We ran DFT (r2SCAN) on C on N's site next to S on N's site in wurtzite AlN (P63mc) (charge +1, Cs symmetry, atom: the defect's C, with 4 Al as neighbours) and found that its ω_E (stiffest axis, all other atoms clamped) is 733 1/cm, its middle principal Einstein frequency of the atom with the rest of the lattice held fixed is 717 1/cm and its Einstein wavenumber along the softest principal axis (all other atoms fixed) is 562 1/cm.
We ran DFT (r2SCAN) on the F-H pair (F_O–H_i) in cubic Sc2O3 (Ia-3) (charge -1, C1 symmetry, atom: the defect's H, with 4 Sc and 6 O as neighbours) and found that its ω_E (stiffest axis, all other atoms clamped) is 1394 1/cm, its middle principal Einstein frequency of the atom with the rest of the lattice held fixed is 1237 1/cm and its Einstein wavenumber along the softest principal axis (all other atoms fixed) is 884 1/cm.
We ran DFT (r2SCAN) on the C-F pair (C_Si–F_C) in 4H-SiC (P6_3mc) (4H polytype, charge +2, Cs symmetry, atom: the defect's F, with 2 Si as neighbours) and found that its ω_E (stiffest axis, all other atoms clamped) is 309 1/cm, its middle principal Einstein frequency of the atom with the rest of the lattice held fixed is 261 1/cm and its Einstein wavenumber along the softest principal axis (all other atoms fixed) is 226 1/cm.
When the C-S pair (C_B–S_N) in c-BN (charge +1, C3v symmetry, atom: the defect's C, with 3 N and 1 S as neighbours) is calculated with HSE06 at r²SCAN's lattice, the ω_E (stiffest axis, all other atoms clamped) is 1022 1/cm.
When Si on Al's site next to Zn on Al's site in α-Al2O3 (R-3c) (charge +1, C1 symmetry, atom: the defect's Si, with 6 O as neighbours) is calculated with DFT (r2SCAN) (remark: a nearby empty level may soften the modes too much), the ω_E (stiffest axis, all other atoms clamped) is 554 1/cm, the middle principal Einstein frequency of the atom with the rest of the lattice held fixed is 521 1/cm and the Einstein wavenumber along the softest principal axis (all other atoms fixed) is 496 1/cm.
We ran DFT (r2SCAN) on C on O's site next to Sc on Hf's site in HfZrO4 (Pc) (polar orthorhombic phase, Hf and Zr in alternate (001) planes, charge -1, at a 3-fold site of O, C1 symmetry, atom: the defect's C, with 1 O, 2 Zr, 1 Hf and 1 Sc as neighbours) and found that its ω_E (stiffest axis, all other atoms clamped) is 714 1/cm, its middle principal Einstein frequency of the atom with the rest of the lattice held fixed is 638 1/cm and its Einstein wavenumber along the softest principal axis (all other atoms fixed) is 488 1/cm.
We ran DFT (r2SCAN) on the B-Ga pair (B_Mg–Ga_Mg) in MgO (charge +2, Cs symmetry, atom: the defect's B, with 3 O and 3 Mg as neighbours) and found that its ω_E (stiffest axis, all other atoms clamped) is 1010 1/cm, its middle principal Einstein frequency of the atom with the rest of the lattice held fixed is 1004 1/cm and its Einstein wavenumber along the softest principal axis (all other atoms fixed) is 653 1/cm.
We ran PBEsol at r²SCAN's lattice on a S dopant on an O site in monoclinic ZrO2 (P2_1/c) (charge 0, at a 3-fold site of O, C1 symmetry, atom: the defect's S, with 4 Zr and 7 O as neighbours) and found that its ω_E (stiffest axis, all other atoms clamped) is 470 1/cm.
When the N-vacancy pair (N_As–V_Ga) in GaAs (charge -1, C3v symmetry, atom: the defect's N, with 3 Ga as neighbours) is calculated with DFT (r2SCAN) (remark: the ground state's spin is unsure; the cell may be too small), the ω_E (stiffest axis, all other atoms clamped) is 588 1/cm, the middle principal Einstein frequency of the atom with the rest of the lattice held fixed is 587 1/cm and the Einstein wavenumber along the softest principal axis (all other atoms fixed) is 263 1/cm.
We ran DFT (r2SCAN) on the Na-vacancy pair (Na_Zn–V_O) in ZnO (charge +1, C1 but nearly Cs symmetry, atom: the defect's Na, with 3 O as neighbours) and found that its ω_E (stiffest axis, all other atoms clamped) is 285 1/cm, its middle principal Einstein frequency of the atom with the rest of the lattice held fixed is 263 1/cm and its Einstein wavenumber along the softest principal axis (all other atoms fixed) is 186 1/cm.
We ran DFT (r2SCAN) on the C-H pair (C_As–H_i) in cubic BAs (charge 0, C3v symmetry, atom: the defect's C, with 1 H and 3 B as neighbours) and found that its ω_E (stiffest axis, all other atoms clamped) is 680 1/cm, its middle principal Einstein frequency of the atom with the rest of the lattice held fixed is 678 1/cm and its Einstein wavenumber along the softest principal axis (all other atoms fixed) is 678 1/cm.
When the C-F pair (C_S–F_S) in 2H-MoS2 (2H polytype, at the measured lattice, charge 0, C3v symmetry, atom: the defect's F, with 3 Mo and 1 C as neighbours) is calculated with DFT (r2SCAN), the ω_E (stiffest axis, all other atoms clamped) is 375 1/cm, the middle principal Einstein frequency of the atom with the rest of the lattice held fixed is 194 1/cm and the Einstein wavenumber along the softest principal axis (all other atoms fixed) is 191 1/cm.
We ran DFT (r2SCAN) on the C-Si pair (C_P–Si_In) in InP (charge 0, C3v symmetry, atom: the defect's Si, with 1 C and 3 P as neighbours) (remark: further local modes may be missing) and found that its ω_E (stiffest axis, all other atoms clamped) is 393 1/cm, its middle principal Einstein frequency of the atom with the rest of the lattice held fixed is 318 1/cm and its Einstein wavenumber along the softest principal axis (all other atoms fixed) is 318 1/cm.
When the F-vacancy pair (F_O–V_Hf) in hafnon (HfSiO4) (charge -1, C1 symmetry, atom: the defect's O, with 1 O, 1 Si and 1 Hf as neighbours) is calculated with DFT (r2SCAN), the ω_E (stiffest axis, all other atoms clamped) is 693 1/cm, the middle principal Einstein frequency of the atom with the rest of the lattice held fixed is 612 1/cm and the Einstein wavenumber along the softest principal axis (all other atoms fixed) is 324 1/cm.
When F on N's site next to a vacancy of Ga in wurtzite GaN (P63mc) (charge +1, Cs symmetry, atom: the defect's F, with 3 Ga as neighbours) is calculated with HSE06 at r²SCAN's lattice (remark: the ground state's spin is unsure), the ω_E (stiffest axis, all other atoms clamped) is 288 1/cm.
We ran DFT (r2SCAN) on the N-N pair (N_O–N_O) in A-type La2O3 (charge +3, at a 4-fold site of O, C2h symmetry, atom: one of the defect's two N, with 1 N and 4 La as neighbours) and found that its ω_E (stiffest axis, all other atoms clamped) is 1336 1/cm, its middle principal Einstein frequency of the atom with the rest of the lattice held fixed is 391 1/cm and its Einstein wavenumber along the softest principal axis (all other atoms fixed) is 205 1/cm.